Calculated properties

| crystal | case | method | remark | result |
|---|---|---|---|---|
| gaseous ScFCl2 | name: dichlorofluoroscandium | ωB97X-D3(BJ) | - | ZPE 0.119 eV |
| Si(110) terminated with one H per outermost Si atom | etch step (*Si)(*SiH)SiF2 + H2O(g) → (*Si)SiF2(OH) + *SiH2 (H2O breaking the Si-Si chain bond; once the site has reacted with 1 HF), 1.25 nm² surface cell | ωB97M-V//r2SCAN+rVV10 | not checked against measurements | E_ads before reaction (negative = bound) -0.23 eV; reaction energy from the separated reactants to the product -0.19 eV; ΔE_rxn (separated reactants → product, most favourable site found) -0.68 eV |
| gas-phase dissociation BMe2Br → BMe2 + Br | - | B2GP-PLYP-D3(BJ)//ωB97X-D3(BJ) | not checked against measurements | BDE at 0 K 4.50 eV |
| reduced-density amorphous InGaZnO₄ (ρ = 4.75 g cm⁻³) | O atom (bonded to 3 In and 1 Zn; 3.89 Å from the defect) at an O vacancy holding one H (charge -1; as H on metal; the missing O was bonded to 1 In, 1 Ga and 2 Zn; nearest metals Zn at 1.7 Å, Ga at 2.0 Å, Zn at 2.3 Å, In at 2.5 Å and Zn at 3.2 Å) | HSE06 on r2SCAN geometries | such values missed their lab check; a learned potential made the glass; it may ionize in a larger cell; metals trap two of the electrons, and in HSE06 such forms are almost never as stable as charge +1 | oxygen-17 quadrupolar coupling C_Q 4.18 MHz |
| P21/c monoclinic phase of Hf₀.₅Zr₀.₅O₂ with In dopants on 6.25% of cation sites and Ta co-dopants on 6.25% | no applied stress, one SQS realization with cell contents Hf₁₄Zr₁₄In₂Ta₂O₆₄ | HSE | not checked against measurements | computed energy band gap (counting any defect levels) 5.16 eV |
| Hf₀.₅Zr₀.₅O₂ with the monoclinic P21/c structure and 6.25% cationic substitution by Ce | εxx = εyy = -2% referred to the polar phase's (001) plane, this phase's own lowest-energy orientation, one SQS realization, Hf₁₅Zr₁₅Ce₂O₆₄ | r²SCAN | not checked against measurements | film energy relative to the polar orthorhombic phase (Pca2_1) film -30.4 meV per formula unit |
| clean Si₀.₇₅Ge₀.₂₅(001)-(2×1) surface of a layer commensurate with the silicon lattice (−1.0% in-plane strain) | reaction SiH4(g) → SiH3* + H* (dissociative adsorption) at the two atoms of one dimer (bare Ge and bare Ge), 2.36 nm² surface cell | transition-state theory on HSE06-D3(BJ)//r2SCAN+rVV10 | r2SCAN+rVV10 missed its lab check on barriers; one random arrangement of the alloy | log10 of the reaction rate per free site in s⁻¹ from the gas at 1 Torr and 400 °C 1.5; log10 of the reaction rate per free site in s⁻¹ from the gas at 1 Torr and 600 °C 2.0; log10 of the reaction rate per free site in s⁻¹ from the gas at 1 Torr and 800 °C 2.3; log10 of the reaction rate per free site in s⁻¹ from the gas at 1 Torr and 1000 °C 2.6; log10 of the rate constant in s⁻¹ from the adsorbed state at 400 °C 7.3; log10 of the rate constant in s⁻¹ from the adsorbed state at 600 °C 8.5 |
| one Ne atom on free-standing graphene with a six-atom hole (one ring) whose 6 rim atoms each carry one H | - | rev-vdW-DF2 on r2SCAN+rVV10 geometries | r2SCAN+rVV10 missed its lab check on the few such cases measured; partly strain, at r2SCAN+rVV10's lattice constant | relative energy of the membrane-crossing TS (free gas + sheet = 0) 0.83 eV; activation energy for permeation from the physisorbed state 0.87 eV |
| amorphous SiO2 with 4.1 OH per nm² | etch step (*O)3Si(OH) + H2O(g) → (*O)2Si(OH)2 + *OH (H2O breaking the Si-O back bond), at a site where one Si atom starts bonded to O at 1.59, O at 1.61, O at 1.64, O at 1.65 Å, 1.45 nm² cell | transition-state theory on ωB97M-V//r2SCAN+rVV10 | r2SCAN+rVV10 missed its lab check on barriers; a higher saddle may lie on the way; one patch of a glass that a learned potential made; one site of one small amorphous model; the surface is metastable, as it has a lower form | log10 of the reaction rate per free site (s⁻¹) from the gas at 1 Torr and 25 °C -14.5; log10 of the reaction rate per free site (s⁻¹) from the gas at 1 Torr and 250 °C -7.6; log10 of the reaction rate per free site (s⁻¹) from the gas at 1 Torr and 600 °C -3.9; log10 of the rate constant (s⁻¹) from the adsorbed state at 25 °C -13.7; log10 of the rate constant (s⁻¹) from the adsorbed state at 250 °C -2.4; log10 of the rate constant (s⁻¹) from the adsorbed state at 600 °C 3.5 |
| the gas-phase dissociative electron attachment e⁻ + MeNH2 → CH3⁻ + NH2 | parent molecule: methylamine | PBE0-D3(BJ)//ωB97X-D3(BJ) | not checked against measurements | thermochemical threshold Eth(0 K) 3.57 eV |
| gaseous IrCl2(NH2) | name: amidodichloroiridium | binary-encounter-Bethe (BEB) theory on Hartree-Fock orbitals with an ωB97M-V threshold | not checked against measurements; Hartree-Fock's electronic state may differ from DFT's | peak value of the total electron ionisation cross-section Q_ion 14.1 Å²; position of the maximum in the electron ionisation cross-section 75 eV |
| B-Ta₂O₅ | C-for-O substitution, 8f Wyckoff site, 2 Ta neighbours, mean distance 1.92 Å | HSE | an unsure finite-size correction; the host's gap is unsure | (+6/+4) thermodynamic transition level above the valence band edge 2.82 eV; (+6/+4) thermodynamic transition level below the conduction band edge 1.94 eV |